Computed values

[HSE06-D3(BJ)//r²SCAN+rVV10] Cl-terminated (-111) surface of monoclinic HfO2 with 9.2 Cl atoms per nm², reaction Hf* + 4 Cl* + H2(g) → Hf vacancy + HfHCl3(g) + HCl(g) at a top Hf atom (originally bonded to 4 O and 3 Cl), 1.31 nm² supercell (remark: r2SCAN+rVV10 missed its lab check on which materials etch; includes the strain of a crowded layer; may include a rearrangement of the surface): overall reaction energy per atom removed = 3.79 eV
[HSE06-D3(BJ)//r²SCAN+rVV10] bulk solid LaF3 (P-3c1), etch reaction LaF3(s) + 3 HNMe2(g) → La(NMe2)3(g) + 3 HF(g) (remark: only r2SCAN+rVV10 has a lab check's verdict): overall reaction energy per atom removed = 8.76 eV
[RPBE//r²SCAN+rVV10] HfF4(100) surface with one added formula unit of HfF4, reaction Hf* + 4 F* + 4 SiCl4(g) → HfCl4(g) + 4 SiFCl3(g) at the added Hf atom (originally bonded to 6 F), 1.52 nm² supercell (remark: r2SCAN+rVV10 missed its lab check on which materials etch): overall reaction energy per atom removed = -1.07 eV
[r²SCAN+rVV10] ZnF2(110) surface with one added formula unit of ZnF2, reaction Zn* + 2 F* + Hacac(g) → ZnF(acac)(g) + HF(g) at the added Zn atom (originally bonded to 5 F), 1.65 nm² supercell (remark: this method missed its lab check on which materials etch): overall reaction energy per atom removed = 2.02 eV
[ωB97M-V//r²SCAN+rVV10] bulk solid HfO2 (P21/c), etch reaction HfO2(s) + 4 CH3OH(g) → Hf(OCH3)4(g) + 2 H2O(g) (remark: only r2SCAN+rVV10 has a lab check's verdict): overall reaction energy per atom removed = 2.01 eV
[r²SCAN+rVV10] α-AlF3(01-12) at its fivefold site, reaction Al* + 3 F* + Hhfac(g) → Al vacancy + AlF2(hfac)(g) + HF(g) at a top Al atom (originally bonded to 5 F), 1.92 nm² cell (remark: this method missed its lab check on which materials etch): overall reaction energy per atom removed = 4.75 eV
[rev-vdW-DF2//r²SCAN+rVV10] YF3(010) slab, reaction Y* + 3 F* + 2 CH4(g) → Y vacancy + YF(CH3)2(g) + 2 HF(g) at a top Y atom (originally bonded to 8 F), 1.66 nm² supercell (remark: r2SCAN+rVV10 missed its lab check on which materials etch): overall reaction energy per atom removed = 10.97 eV
[rev-vdW-DF2//r²SCAN+rVV10] β-ZrF4 (100) facet, reaction Zr* + 4 F* + 4 NH3(g) → Zr vacancy + Zr(NH2)4(g) + 4 HF(g) at a top Zr atom (originally bonded to 6 F), 1.54 nm² supercell (remark: r2SCAN+rVV10 missed its lab check on which materials etch): overall reaction energy per atom removed = 7.69 eV
[ωB97M-V//r²SCAN+rVV10] clean (111) surface of bixbyite In2O3, reaction In* + 3 HCl(g) + NH3(g) → In vacancy holding 3 H + InCl3(NH3)(g) at a top In atom (originally bonded to 5 O), 1.78 nm² supercell (remark: not checked against measurements; the last uptake includes an O atom's return to its site): overall reaction energy per atom removed = -2.65 eV
[HSE06-D3(BJ)//r²SCAN+rVV10] bulk La2O3 (P-3m1), etch reaction 1/2 La2O3(s) + 3 HCOOH(g) → La(HCOO)3(g) + 1.5 H2O(g) (remark: only r2SCAN+rVV10 has a lab check's verdict): overall reaction energy per atom removed = 0.39 eV
[ωB97M-V//r²SCAN+rVV10] fluorinated α-Al2O3(0001), θ(F) = 15.3 nm⁻², reaction Al* + 3 F* + SiI4(g) → Al vacancy + AlF2I(g) + SiFI3(g) at a top Al atom (originally bonded to 3 O and 3 F), 1.37 nm² supercell (remark: r2SCAN+rVV10 missed its lab check on which materials etch): overall reaction energy per atom removed = 4.42 eV
[rev-vdW-DF2//r²SCAN+rVV10] GaF3(01-12) surface with one added formula unit of GaF3, reaction Ga* + 3 F* + 3 HCl(g) → GaCl3(g) + 3 HF(g) at the added Ga atom (originally bonded to 6 F), 2.01 nm² supercell (remark: r2SCAN+rVV10 missed its lab check on which materials etch): overall reaction energy per atom removed = 1.05 eV
[r²SCAN+rVV10] HfF4(100) slab, reaction Hf* + 4 F* + CH3SH(g) → Hf vacancy + HfF3(SCH3)(g) + HF(g) at a top Hf atom (originally bonded to 6 F), 1.52 nm² supercell (remark: this method missed its lab check on which materials etch): overall reaction energy per atom removed = 4.57 eV
[rev-vdW-DF2//r²SCAN+rVV10] bulk solid ZnO (P63mc), etch reaction ZnO(s) + 2 HCl(g) + NH3(g) → ZnCl2(NH3)(g) + H2O(g) (remark: only r2SCAN+rVV10 has a lab check's verdict): overall reaction energy per atom removed = -0.96 eV
[ωB97M-V//r²SCAN+rVV10] ScF3(100) at its fivefold site, reaction Sc* + 3 F* + pyridine(g) → Sc vacancy + ScF3(py)(g) (py = pyridine) at a top Sc atom (originally bonded to 5 F), 1.62 nm² cell (remark: not checked against measurements; the vacancy's form may be peculiar to r2SCAN+rVV10): overall reaction energy per atom removed = 3.86 eV
[rev-vdW-DF2//r²SCAN+rVV10] bulk solid SnF4 (I4/mmm), etch reaction SnF4(s) + 4 CH4(g) → Sn(CH3)4(g) + 4 HF(g) (remark: only r2SCAN+rVV10 has a lab check's verdict): overall reaction energy per atom removed = 4.49 eV